Simulation summary

Crystal	Symmetry	Case	Functional	Result
alpha-Al2O3	R-3c	Mg on Al's site next to N on O's site, charge 0, spin 1, about C1 symmetry, nucleus: O with 4 Al at 1.86 to 1.99 Å, 2.58 Å from the atom with the most spin	HSE06	isotropic ¹⁷O hyperfine constant A_iso -6.25 MHz; uniaxial hyperfine constant b of the oxygen-17 nucleus (A∥ = a + 2b) -4.97 MHz; ¹⁷O quadrupole coupling constant 1.99 MHz; quadrupolar asymmetry parameter ηQ 0.41; integrated spin magnetization in the atom's Voronoi volume 0.051 electrons; Ns↑ − Ns↓ in the atom's PAW sphere 0.002 electrons
reaction Al(Me-amd)Cl* → AlCl* + Me-amd* on Al-terminated Ni2Al3(10-11)	-	Me-amd: N,N'-dimethylacetamidinate	harmonic transition-state theory on RPBE//rev-vdW-DF2	log10 of the forward rate constant in s⁻¹ at 200 °C 7.8; log10 of the forward rate constant in s⁻¹ at 300 °C 8.9; log10 of the forward rate constant in s⁻¹ at 400 °C 9.7; log10 kb (s⁻¹ per site, unit coverages) at 300 °C 2.6